Simulation summary

Task: estimate the LAK on r2SCAN geometries result for an O atom (bonded to 2 Ga and 1 Zn; 3.12 Å from the defect) at an O vacancy (charge 0; the missing O was bonded to 3 In and 1 Zn; nearest metals Zn at 1.7 Å, In at 1.8 Å, In at 2.6 Å, In at 3.1 Å and In at 3.3 Å) in amorphous InGaZnO4 cooled from the melt at 3 K/ps (remark: such values missed their lab check; a learned potential made the glass).
Answer: ¹⁷O C_Q 2.71 MHz

Q: What does r2SCAN with HSE06 band edges give for Fe on Al's site in alpha-Al2O3 (R-3c) (remark: this method missed its lab check)?
A: The maximum stable charge state, q_max is 2 e and the minimum stable charge state is -2 e.

Task: estimate the B3LYP-D4/C-PCM with no outer waters result for the aqueous species La(SO4)(H2O)7⁺ (capped square antiprismatic, singlet, ligand bound by 2 sulfuryl O; ligand, in any protonation state: sulfate).
Answer: highest harmonic vibrational frequency 3840 cm^-1

Q: What does HSE06 give for Cd4Pt2Sr (P4_2/mnm) (r2SCAN lattice parameters and atomic positions)?
A: The ρ₀λ product along a (constant mean free path approximation) is 17.5 ×10⁻¹⁶ Ω m², the ρ₀λ product along c (constant mean free path approximation) is 11.6 ×10⁻¹⁶ Ω m² and the resistivity times electron mean free path (same λ for all states, from the directional mean of the conductivity) is 14.9 ×10⁻¹⁶ Ω m².

Task: estimate the HSE06 on r2SCAN geometries result for a Ga atom (bonded to 4 O; to 5 O without the defect; 3.60 Å from the defect) at interstitial H (charge -1; as a hydroxyl; nearest metals Zn at 2.5 Å, Zn at 2.5 Å, Zn at 2.5 Å, Ga at 3.2 Å and Ga at 3.2 Å) in amorphous mixed oxide of indium, gallium and zinc in the atomic proportions 1:2:1 (remark: such values missed their lab check; a learned potential made the glass; metals trap two of the electrons, and in HSE06 such forms are almost never as stable as charge +1; includes a lasting rearrangement of the glass).
Answer: ⁷¹Ga quadrupole coupling constant (C_Q) 23.6 MHz

Q: What does HSE06-D3(BJ)//r2SCAN+rVV10 give for the reaction Ga* + 3 F* + 3 Hacac(g) → Ga vacancy + Ga(acac)3(g) + 3 HF(g) at a top Ga atom (originally bonded to 5 F) on GaF3(01-12) (5-fold-coordinated site) (2.01 nm² slab cell) (remark: r2SCAN+rVV10 missed its lab check on which materials etch)?
A: The net reaction energy per atom removed is 3.07 eV.

Q: What does ωB97M(2)//PBE0-D3(BJ) give for the gas-phase reaction WCl5(NH2) → WCl5 + NH2 (remark: not checked against measurements; spin-orbit coupling is treated only roughly)?
A: The bond dissociation enthalpy, ΔH_298 is 231.7 kJ/mol.

Q: What does B2GP-PLYP-D3(BJ)//ωB97X-D3(BJ) give for the appearance of O⁺ from gaseous AlO2 under electron impact (co-products: AlO + 2 e⁻) (remark: not checked against measurements)?
A: The thermodynamic threshold (T = 0 K) is 17.55 eV.